Simulation summary

[r²SCAN ΔSCF on r²SCAN+rVV10 geometries] amorphous InGaZnO4 with 6.9 OH per nm², O atom (in C6H15O3Si; bonded to C and Si; accepting an H bond from O; one of 2 alike) of the adsorbed product of the step O-H* + Si(OEt)4 → O-Si(OEt)3* + EtOH, coverage 0.86 per nm² (remark: not checked against measurements; one small patch, and a learned potential made the glass; the surface is metastable, as it has a lower form; the product may have lower forms): shift in oxygen 1s binding energy from that of oxygen bonded to carbon and silicon in tetraethoxysilane vapour = -0.43 eV, initial-state part of the O 1s shift (relative to O bonded to C and Si in gaseous Si(OEt)4) = 0.46 eV, final-state (screening) part of the O 1s shift (relative to O bonded to C and Si in gaseous Si(OEt)4) = -0.89 eV
[HSE06 ΔSCF on r²SCAN+rVV10 geometries] non-crystalline SiO2 carrying 4.1 OH per nm² of surface, O atom (bonded to C and Ti, and to Si of the surface) of intact adsorbed Ti(OMe)4, coverage 0.69 × 10¹⁴ cm⁻² (remark: not checked against measurements; one small patch, and a learned potential made the glass; the surface is metastable, as it has a lower form): core-level O 1s binding-energy shift (relative to O bonded to C and Ti in gaseous Ti(OMe)4) = 1.58 eV